Compound & Symmetry & Case & Method & Result \\
\hline
ZnIn4P4S & R3m & In 3d5/2 core level & HSE06 hybrid DFT & E_B referred to the valence-band maximum (VBM) 441.26 eV \\
tetragonal Li2SrGeS4 & I-42m & Ge 3d5/2 core electrons & HSE06 hybrid DFT & E_B referred to the valence-band maximum (VBM) 28.99 eV \\
tetragonal barium zirconate & I4/mcm & O 1s core electrons & HSE06 hybrid DFT & E_B referred to the valence-band maximum (VBM) 526.16 eV \\
BaMg2Sb2 & P-3m1 & Mg 2p core level, reference: magnesium, in space group 194 & r2SCAN meta-GGA & E_B referred to the valence-band maximum (VBM) 49.93 eV; chemical shift of the core level 0.43 eV; initial-state BE shift -0.27 eV; final-state contribution to the core-level shift 0.69 eV \\
Sc2Ti2O7 & C2/m & O 1s core level & HSE06 hybrid DFT & E_B referred to the valence-band maximum (VBM) 526.09 eV \\
thortveitite-type indium disilicate & - & Si 2p core electrons, reference: silicon, in space group 227 & r2SCAN meta-GGA & E_B referred to the valence-band maximum (VBM) 99.34 eV; chemical shift of the core level 0.55 eV; initial-state BE shift -1.65 eV; final-state contribution to the core-level shift 2.20 eV \\
orthorhombic lanthanum gallate & Pnma & Ga 2p3/2 core electrons & HSE06 hybrid DFT & E_B referred to the valence-band maximum (VBM) 1111.59 eV \\
rhombohedral Bi2GeTe4 & R-3m & Te 3d core electrons, reference: NiTe2, in space group 164 & r2SCAN meta-GGA & E_B referred to the valence-band maximum (VBM) 572.13 eV; chemical shift of the core level -0.49 eV; initial-state BE shift -0.82 eV; final-state contribution to the core-level shift 0.34 eV \\